Calculated properties

We ran HSE06@PBE on YSbI6 in No. 146 and found that its computed smallest direct gap is 3.422 eV.